First-principles data

DFT (r2SCAN) gives Au₄BiMg₅ in No. 123 a ⟨V_Bader⟩(Mg) of 6.2 Å^3, a ⟨V_Bader⟩(Au) of 30.9 Å^3 and a ⟨V_Bader⟩(Bi) of 38.9 Å^3. DFT (r2SCAN) predicts that O₂Sb in No. 52 has a ⟨V_Bader⟩(Sb) of 13.2 Å^3 and a ⟨V_Bader⟩(O) of 13.1 Å^3.